DFT results

Calculations on an O vacancy close to the SiO2/GaN interface for the two polar orientations of GaN (5.9 Å into the amorphous SiO2 from interface 2, the N face, (000-1), of GaN against SiO2, at a site bonded to 2 Si) with r2SCAN (remark: one site in one model; shallow levels aren't counted; includes a wider rearrangement of the stack) yield an equilibrium charge state with EF = E_VBM of GaN of 2 e and a stable defect charge state at EF = EC of GaN of 0.00 e.